DFT results

crystal & case & theory & remark & result \\
\hline
bare Ir(111) substrate & ordered monolayer of the thiol C10H5F17S (R-SH → RS* + ½ H2, R = 1H,1H,2H,2H-perfluorodecyl), 2.24 molecules per square nanometre, with 1 in the computational cell & rev-vdW-DF2 & not checked against measurements; a thicker slab probably binds a little more strongly & average reaction energy per adsorbate (uncoated surface and gas as reference, negative = favourable) -2.41 eV; SAM formation energy per area vs the unfunctionalized surface and gas-phase precursor (favorable when negative) -5.4 eV/nm² \\
cluster of 2 gold atoms on a silanized, (101)-oriented α-cristobalite SiO$_{2}$ substrate with 2.4 trimethylsilyloxy and 2.4 OH groups per square nanometre & adsorbed without reacting with the surface & r2SCAN+rVV10 & this method missed its lab check; may include a change of the surface itself; an atom lies within the surface & total energy difference, heaped or upright configuration minus flat-lying configuration 0.42 eV \\
Hf on one N site 0.8 Å below the N-terminated ε-TaN(10-11) surface & off-site relaxation of Hf & rev-vdW-DF2 & this method missed its lab check on pure metals; reference state: metastable, as a structure with a displaced host atom lies over 1 eV lower & E$_{seg}$ (vs. equivalent site 4.8 Å deep, negative when this site is preferred) -8.57 eV \\
reaction Ti(CH3)Cl3* + Al* → Ti(CH3)Cl2* + AlCl* on Al-terminated γ-TiAl(110) precovered with 17.5 Al per nm² & 1.37 nm² surface supercell & rev-vdW-DF2 & this method missed its lab check on clean surfaces' barriers; only an estimate, as no saddle converged; it binds differently on the clean surface; the top lies below the separated reactants or products & transition-state energy relative to that on the clean surface, both referenced to the gas phase 1.49 eV \\